First-principles data

According to DFT (LDA), the gadolinium ruthenium manganese oxide Gd2RuMnO6 [Fm-3m] (remark: without LO-TO splitting) has a highest-frequency Γ mode without LO–TO splitting of 829 1/cm.